DFT results

Task: estimate the HSE06 result for CaPtSn₂O₆ in Cmmm.
Answer: calculated band gap 0.88 eV

Task: estimate the Boltzmann equation in PET-MAD, on a structure that the potential relaxed and DFT didn't result for BeSc2S4 in Fd-3m (temperature: 300, grain: 20).
Answer: mean lattice thermal conductivity at 300 K by the Boltzmann equation in a learned potential 12.21 W/(m K), lattice thermal conductivity in its best direction at 300 K by the Boltzmann equation in a learned potential 12.21 W/(m K), lattice thermal conductivity in its worst direction at 300 K by the Boltzmann equation in a learned potential 12.21 W/(m K), ratio of the best direction's lattice thermal conductivity to the worst's at 300 K by the Boltzmann equation in a learned potential 1.00, mean lattice thermal conductivity with one isotope of each element at 300 K by the Boltzmann equation in a learned potential 12.32 W/(m K) and mean width of the phonons, as a share of their frequency, at 300 K by the Boltzmann equation in a learned potential 0.80 %

Q: What does r2SCAN give for Ti₂BeB₃ in Imm2?
A: The volume is 9.1 Å³/atom.

Q: What does r2SCAN give for Cd₂GeTe₂Se in R3m?
A: The electronic permittivity by r2SCAN is 11.37.

Q: What does r²SCAN+rVV10 give for a (101̄2) slab of Si₂Te₃ in P3̄1m?
A: The surface energy is 0.29 J/m2.

Task: estimate the r2SCAN result for CaY₄As₄Te in I4/m.
Answer: net magnetic moment 0.00 μB/atom

Q: What does r2SCAN give for the (111) surface of ScGe3 in Pm-3m?
A: The work function is 4.10 eV.

Task: estimate the r2SCAN result for WTe3O12 in R-3.
Answer: bulk modulus 99 GPa

Task: estimate the Boltzmann equation in the hybrid HSE06 result for AlRhO₃ in R3̄.
Answer: share of the lattice thermal conductivity that is tunnelling between modes at 300 K by the Boltzmann equation in HSE06 0.84 %, ratio of the best direction's lattice thermal conductivity to the worst's at 300 K by the Boltzmann equation in HSE06 1.07, lattice thermal conductivity in its worst direction at 300 K by the Boltzmann equation in HSE06 30.63 W/(m K), mean width of the phonons, as a share of their frequency, at 300 K by the Boltzmann equation in HSE06 0.68 % and mean lattice thermal conductivity in HSE06 at 300 K 32.1 W/(m K)

Task: estimate the r2SCAN result for a (100) slab of La₃In₂Ga₃O₁₂ in Ia3̄d.
Answer: surface energy 1.39 J/m2

Q: What does r2SCAN give for Mo₃O₇F₂ in Amm2?
A: The bulk modulus is 187 GPa.

Task: estimate the r2SCAN result for Hf₂Zr₂CN₃ in R3̄m.
Answer: formation energy -1.71 eV/atom

Task: estimate the r2SCAN result for LaSeS in P4bm.
Answer: volume 24.6 Å³/atom

Q: What does the Boltzmann equation for a metal (r²SCAN, scaled by Ziman's formula, with PBEsol's spin-orbit correction) give for Rh5Ga5Sb in P3m1 (spin-orbit: if heavy)?
A: The phonon-limited resistivity at 77 K by Ziman's formula in r2SCAN, with any correction for spin-orbit coupling is 4.61 μΩ cm.

Q: What does Meep, on r²SCAN+D4 with the gap of HSE06 give for La₂HPO₂ in Imm2?
A: The wire-grid extinction ratio at 193 nm is 37.3 dB and the wire-grid transmittance at 193 nm is 24 %.

Task: estimate the PBEsol result for Zr₂CoAs₂ in P6₃/mmc.
Answer: formation energy -1.02 eV/atom

Q: What does r²SCAN+rVV10 give for MgAl₂Te₄ in Pmm2?
A: The net magnetic moment is 0.00 μB/atom.

Q: What does r²SCAN+U give for Cu4Si3O8 in R-3m?
A: The shear modulus is 89 GPa and the Young's modulus is 231 GPa.

Task: estimate the HSE06 result for GeSi₁₅C₁₆ in I4̄3m.
Answer: net magnetic moment 0.00 μB/atom

Q: What does r2SCAN give for V₃W₆Mo₂ in C2/m?
A: The shear modulus is 120 GPa and the Young's modulus is 314 GPa.

Task: estimate the r²SCAN0 result for CsAlO₂ in P2/m.
Answer: static dielectric constant 9.3

Q: What does r²SCAN+rVV10 give for Ca₂LaY₅Te₈ in C2/m?
A: The shear modulus is 30 GPa and the Young's modulus is 77 GPa.

Task: estimate the r2SCAN result for the (100) surface of HfPd2Au3 in C2/m.
Answer: work function 4.80 eV

Q: What does r²SCAN, for the best-conducting or the mean polarisation give for Zr₂S in P6₃/mmc (remark: above a zero of ε1 at 0.57 eV that is too damped to count)?
A: The energy of the lowest plasmon for the best-conducting or the mean polarisation is 6.38 eV.